monoclinic ZrO2 (P21/c), Mg on Zr's site next to a vacancy of O, charge 0, on the O site with 3 Zr at 2.05 to 2.16 Å, atom: Zr with 6 O at 2.04 to 2.23 Å, 2.3 Å from the defect by r2SCAN ΔSCF (remark: such values missed their lab check, which had only other elements) => Zr 3d core-level shift relative to the perfect crystal 0.21 eV, initial-state component of the zirconium 3d XPS chemical shift, referenced to the defect-free host 0.22 eV, final-state term of the Zr 3d CLS (referenced to the defect-free bulk) -0.01 eV
HfO4Zr (No. 7), scandium-for-hafnium substitution, polar orthorhombic phase, Hf and Zr in alternate (001) planes, charge -1, atom: Zr with 7 O at 2.01 to 2.28 Å, 3.7 Å from the defect by r2SCAN ΔSCF (remark: such values missed their lab check, which had only other elements) => Zr 3d core-level shift relative to the perfect crystal -0.22 eV, initial-state component of the zirconium 3d XPS chemical shift, referenced to the defect-free host -0.22 eV, final-state term of the Zr 3d CLS (referenced to the defect-free bulk) 0.00 eV
amorphous ZrO2 on an amorphous SiO2 substrate, Zr atom (bonded to 6 O at 1.97 to 2.82 Å; 5.2 Å into the amorphous ZrO2 from the interface) in a stack by HSE06 ΔSCF (remark: atoms' shifts narrowly missed their lab check; one small model of the interface) => Zr 3d CLS vs. mean BE inside a-ZrO2 -0.30 eV
o-Hf0.5Zr0.5O2(100) on a-SiO2, Zr atom (bonded to 7 O at 2.03 to 2.26 Å; 6.3 Å into the orthorhombic Hf0.5Zr0.5O2 from the interface) in a stack by HSE06 ΔSCF (remark: atoms' shifts narrowly missed their lab check; one small model of the interface; the alloy is an ordered stand-in) => Zr 3d photoelectron peak shift in binding energy, zeroed at the mean line within the orthorhombic Hf0.5Zr0.5O2 film 0.07 eV